Computed values

Task: estimate the r2SCAN+D3(BJ) result for PtHf2S2Se4 (space group Cm) (under uniaxial strain of +1% in the [001] direction) (remark: doubtful).
Answer: mh* (harmonic average over directions) 0.420 m0

Q: What does LAK give for AlIn2P2As (space group P3m1)?
A: The mh* (harmonic average over directions) is 0.269 m0.

Task: estimate the PBEsol result for the Ta-Mo-W-Rh compound Ta6MoW4Rh (space group Imm2).
Answer: electronic density of states near the Fermi level (within about 0.4 eV) 0.542 states/eV per atom

Task: estimate the PBEsol result for PdAu4Ag3 (space group I4/mmm) (+1.2% biaxial strain in the (001) plane).
Answer: electronic density of states near the Fermi level (within about 0.2 eV) 0.307 states/eV per atom, strain energy Es 1.380 meV atom⁻¹ and direction-averaged in-plane stress σip (positive for tension) 1.051 GPa

Q: What does HSE06 give for samarium gold germanide (SmAuGe) (space group Cmc21)?
A: The electronic density of states near the Fermi level (within about 0.4 eV) is 0.536 states/eV per atom and the maximum local spin moment is 5.290 μ_B.

Q: What does HSE06 give for strontium zirconium oxide (Sr2Zr3O8) (space group C2/m) (P = 12 GPa)?
A: The d_max from Zr to its first coordination shell is 2.186 Å and the volume change is -8.593 %.

Q: What does vdW-DF-cx give for magnesium cadmium mercury selenide (Mg2CdHgSe4) (space group I-42m)?
A: The calculated band gap is 1.00 eV.

Q: What does PET-OMat-S (machine-learned potential) give for tantalum molybdenum oxide (Ta2MoO8) (space group Cmm2) (+2.25% shear deformation between [010] and [001]) (remark: doubtful: the cells may differ in a second way, such as a distortion that only some of them made, so their differences needn't come from the stated change)?
A: The strain energy Es is 0.836 meV atom⁻¹.

When unstrained Fe0.6Ni0.4 (alloy, Fm-3m) is measured, the saturation moment per atom is 1.82 μB.
Task: estimate the mBEEF result for the Fe-Ni compound Fe3Ni2 (space group P-3m1) (lattice fixed to that of Al3Ni2).
Answer: total magnetic moment per atom 2.14 Bohr magnetons per atom

Q: What does HSE06 give for the W-Mn compound W5Mn3 (space group I4/mmm) (remark: doubtful)?
A: The B0 is 192 GPa.

Task: estimate the HSE06 result for BaSnF6 (barium hexafluorostannate) (space group Fm-3m) (under biaxial strain of +0.8% in the (111) plane).
Answer: a-axis length 9.130 Å, ρ 3.231 g cm⁻³, mean nearest-neighbor separation 2.053 Å, shortest Sn nearest-neighbour distance 1.976 Å, d_max from Sn to its first coordination shell 1.976 Å and perpendicular strain ε⊥ along the (111) normal -1.270 %

Q: What does SevenNet-0 (machine-learned potential) give for Mg4ScAlO7 (space group P63/mmc)?
A: The B0 is 135 GPa.